formula  space group  system  method  remark  result  expt.
scandium indium nitride (ScInN2)  #59  (010) facet, d_slab = 4.6 Å  rev-vdW-DF2  -  ionization potential (IP) 4.35 eV  -
indium gallium aluminum arsenide (InGaAl6As8)  #44  -  PET-OMAD-S (machine-learned potential)  -  ΔHf -0.38 eV atom⁻¹  -
Si3C2  R-3m  neutral C vacancy (site 2 of 2), 40-atom cell  DFT (PBE)  -  N(E) within ~0.4 eV of EF 0.208 states/eV per atom  -
Ga7AlSb2PAs5  Pm  -  DFT (PBEsol)  -  density 5.082 g cm⁻³; ⟨dNN⟩ 2.448 Å; lattice parameter a 7.046 Å; b-axis lattice constant 4.067 Å; lattice constant c 13.48 Å; β (conventional cell) 100.0 °  -
copper niobium oxide (CuNbO3)  #167  (11-20) facet, d_slab = 10.3 Å  AM05  -  ionization potential (IP) 5.47 eV  -
Ge3Si5  #156  -  DFT (PBE)  -  lattice parameter a 3.927 Å; lattice constant c 12.97 Å  -
hafnium oxide  #137  with -2% equibiaxial strain applied parallel to (001)  AM05  -  calculated largest energy gap near the Fermi level 4.596 eV; calculated energy gap between occupied and unoccupied states 4.596 eV  unstrained HfO2 (phase not stated): band gap 5.5 eV
rh-indium oxide(0001) surface  -  d_slab = 4.9 Å  HSE06@PBE  -  calculated direct gap Eg,dir 2.539 eV  bulk In2O3 (Ia-3): optical gap 3.7 eV
anti-CdCl2-type cesium oxide  -  N incorporated on the O sublattice (N_O), 25% N substitution  DFT (PBE)  -  net spin magnetization integrated over the cell 1 Bohr magnetons; largest on-site spin moment 0.862 Bohr magnetons  -
In3GaN3As(11-20) surface  #156  d_slab = 8.9 Å  DFT (PBEsol)  -  ⟨dNN⟩ 2.128 Å; slab thickness d between the centres of the outermost atoms 8.700 Å; minimum atomic pair distance r_min 1.889 Å  -
LiAg3H4F8  #166  -  DFT (PBEsol)  -  isotropic shear modulus μ (Hill approximation) 5.90 GPa; Hill-averaged Young's modulus 16.93 GPa; c11 47.72 GPa; c12 35.03 GPa; c13 39.67 GPa; c33 78.00 GPa  -
Zn4S3Te(11-20) surface  #156  d_slab = 5.9 Å  DFT (r2SCAN)  doubtful: it includes the strain energy of another functional's geometry  surface energy σ 0.38 J m-2  -